Calculated properties

At the r²SCAN level, a (100) slab of MnPd2Ga in I4/mmm, no. 139 (7.9 Å thick layer) (remark: doubtful) shows a spin polarisation near the Fermi level of -14.59 %.
According to MVS, a Ga_In center (8-fold site) in Ca3Zn8In3 in C2/m, no. 12 (1 out of 6) has a density of states within about 0.4 eV of the Fermi level of 0.352 states/eV per atom.
According to EAM (force field), Co3PdNi2 in P-6m2, no. 187 has a volume of 11.8 Å³/atom.
At the LDA level, a Pd_Ni center in Ca3NiGa3 in P-1, no. 2 (1 out of 4) (remark: doubtful: it includes the strain energy of another functional's geometry) shows a substitution energy of -0.85 eV.
According to BLYP, a (100) slab of K3VO4 in I-42m, no. 121 (13.9 Å thick layer) has an electron affinity of 1.21 eV.
According to r2SCAN+SOC, a Hf_Zr center (15-fold site) in Zr3IrN in Cmcm, no. 63 (1 out of 18) has a density of states within about 0.4 eV of the Fermi level of 0.528 states/eV per atom.
According to WC, Pt7In3 in P-1, no. 2 has a density of states within about 0.4 eV of the Fermi level of 0.537 states/eV per atom.
According to HISS, a (100) slab of Li2SrAsH in Cmcm, no. 63 (6.3 Å thick layer) has an ionization energy of 4.35 eV.
At the r2SCAN+D3(BJ) level, a Li_Sn center (3-fold site) in Sn3O4 in P21/c, no. 14 (with 16.7% lithium) shows a lattice constant a of 7.602 Å, a lattice constant b of 4.895 Å, a lattice constant c of 5.766 Å, a mean distance from the doped site to its 3 nearest neighbours of 1.870 Å and a change in volume per atom of -5.798 %.
According to PBEsol, Si substituting for Cd in chalcopyrite CdGeP2 in I-42d (1 in 10) has a substitution energy of 1.59 eV.
According to PBEsol, a (001) slab of Lu2Pt in Pnma, no. 62 (12.7 Å thick layer) has a surface energy of 1.24 J/m2.
According to PBEsol, FrKScAgCl6 in F-43m, no. 216 has a volume of 27.2 Å³/atom.
At the r²SCAN level, a neutral Xe_i center in PdZn2F6 in P-31m, no. 162 (relative to the pure elements, supercell of 27 atoms) (remark: doubtful: a missing or small moment may come from starting with too little spin, or none) shows a formation energy of 2.57 eV.
According to r2SCAN+D4, a neutral H interstitial in CsRbAuP in P21/m (32-atom cell, from the pure elements) (remark: doubtful: it includes the strain energy of another functional's geometry) has a formation energy of 0.77 eV.
According to r²SCAN, Ta substituting for Cu in delafossite ScCuO2 in R-3m (1 in 7) has a substitution energy of 1.14 eV.
According to r²SCAN, In3Se4 in C2/m has a lattice constant a of 14.61 Å, a lattice constant b of 3.994 Å, a lattice constant c of 6.878 Å, a density of 5.942 g/cm³, a mean distance to the nearest neighbour of 2.737 Å and a β of the conventional cell of 113.1 °.
According to mBEEF, Hf2FeIn in P4/mmm, no. 123 has a density of states within about 0.2 eV of the Fermi level of 0.771 states/eV per atom.
At the SevenNet-0+D3(BJ) (machine-learned potential) level, the (100) surface of SrSbO2Cl in Cmcm (11.3 Å film) shows a surface energy of 1.06 J/m2.
At the SG4 level, AgAuS2 in P21/c, no. 14 (remark: doubtful: it includes the strain energy of another functional's geometry) shows a formation energy of -0.01 eV/atom.
At the PBEsol level, a Pb_Sb center in ordered HfSb0.25As0.5P0.25 in P-6m2, no. 187 (1 out of 4) (remark: doubtful) shows a substitution energy of 1.33 eV.
At the r2SCAN+D3(BJ) level, ZrVS2Se2 in P2/m, no. 10 shows a volume of 21.4 Å³/atom.
According to LDA, KAgF6 in R-3m, no. 166 has a shear modulus (Hill average) of 11.46 GPa, a Young's modulus (Hill average) of 31.39 GPa, an elastic constant C11 of 67.04 GPa, an elastic constant C12 of 32.39 GPa and an elastic constant C13 of 19.37 GPa.
At the PBEsol level, a S_O center in FeMoO4 in F-43m, no. 216 (1 out of 16) shows a lattice constant a of 8.341 Å, a mean distance from the doped site to its 2 nearest neighbours of 2.229 Å and a change in volume per atom of -3.360 %.
According to r²SCAN, a H_O center (next to 3 Nb) in B-Nb2O5 (1 out of 20) has a calculated widest gap near the Fermi level of 2.678 eV and a calculated gap between filled and empty levels of 0.169 eV. In experiments on Nb2O5 (phase not stated), the band gap is 3.4 eV (n-type).
According to WC, a (110) slab of CaInAs in P4/nmm, no. 129 (11.7 Å thick layer) has a work function of 4.20 eV.
According to HSE06, the (010) surface of BiNbO4 in C2/c (5.6 Å film) has an electron affinity of 4.40 eV.
According to HSE06, Y5HfN6 in C2/m, no. 12 has a calculated band gap of 0.00 eV.
According to HSE06, In3GaAl4Sb8 in Pm has a calculated widest gap near the Fermi level of 0.947 eV and a calculated gap between filled and empty levels of 0.947 eV.
According to MACE-MPA-0 (machine-learned potential), Ti3VFe4 in P4/mmm has a lowest optical phonon at the zone centre (negative if imaginary) of 93.77 cm⁻¹.
According to r2SCAN-L, the (010) surface of Sc3AsTe2 in C2/c (12.0 Å film) has a work function of 3.38 eV.
At the r²SCAN level, an O_C center in Cr2GaC MAX phase (1 out of 8) (remark: doubtful: the cells may be in different spin or electronic states, so their differences needn't come from the stated change) shows a mean distance from the doped site to its 6 nearest neighbours of 2.065 Å and a change in volume per atom of 6.624 %.
At the r²SCAN level, the (010) surface of Ta5Pt in Cmmm (20.2 Å film) shows a calculated band gap of 0.00 eV.